Computed values

VZrCN (space group P4mm) by PBEsol => refractive index n (λ = 589 nm) 2.759, refractive index n (λ = 193 nm) 2.053, extinction coefficient at 193 nm 1.776